Computed values

At the r2SCAN level, the CaCrO3(001) surface (space group Pnma, orthorhombic) (5.2 Å slab) (remark: not the ground state) shows a VBM depth below vacuum of 5.1 eV.
At the TM level, the Ir3ZnGa2(110) surface (space group P4/mmm, tetragonal) (6.4 Å slab) shows a near-Fermi-level density of states (DOS, window half-width ≈ 0.2 eV) of 0.585 states/eV per atom.